Sc4ZrN4 in I4/m was studied in PBEsol, where its bulk elastic modulus equals 179 GPa.
Within PBEsol, Ag2Zn3Ga2 in No. 12 is found to have a V/N of 15.7 Å³/atom.
A two-dimensional crystal of NbSeSI2 in No. 2 (2-layer) was studied in r2SCAN+rVV10, where its EA equals 3.79 eV.
The (11-20) surface plane of SrCoSeO6 in No. 149 (thickness t = 9.7 Å) was studied in HISS (remark: doubtful: this k-mesh is coarse for a metal), where its EA equals 5.07 eV.
TiPd4 in No. 87 was studied in r2SCAN+SOC, where its formation energy from the elements equals -0.49 eV atom⁻¹.
Vac_Ga (q = 0) in barium gallate (BaGa2O4) in No. 40 (periodic cell with 42 atoms) was studied in HSE06, where its average outward displacement of the defect's nearest neighbors equals -0.031 angstrom and its largest displacement of a host atom equals 1.341 angstrom.
K4Pd2H6BrCl in Imm2 was studied in TM (remark: doubtful: it includes the strain energy of another functional's geometry), where its formation energy from the elements equals -0.59 eV atom⁻¹.
Within r2SCAN+rVV10, the (010) surface of KLi2Sb in Pmmn (14.0 Å film) is found to have an EA of 1.81 eV.